DFT results

β-SiC, cobalt replacing silicon (Co(Si)), 3C polytype, charge 0, spin 1/2, about Cs symmetry, nucleus: C with 3 Si at 1.85 to 1.86 Å and 1 Co at 1.94 Å, 1.94 Å from the atom with the most spin by r2SCAN on HSE06 geometries (remark: in a test radical the isotropic part was over 25% off the all-electron value) => isotropic ¹³C hyperfine coupling constant 33.8 MHz, dipolar ¹³C hyperfine coupling constant T (A∥ = a_iso + 2T) 15.0 MHz
cubic diamond (C), beryllium–germanium complex (Be(C)–Ge(C)), charge -1, spin 1/2, about C3v symmetry, nucleus: C with 4 C at 1.53 to 1.56 Å, 3.77 Å from the atom with the most spin, mean of 3 alike by r2SCAN on HSE06 geometries (remark: in a test radical the isotropic part was over 25% off the all-electron value) => isotropic ¹³C hyperfine coupling constant 19.7 MHz, dipolar ¹³C hyperfine coupling constant T (A∥ = a_iso + 2T) 3.07 MHz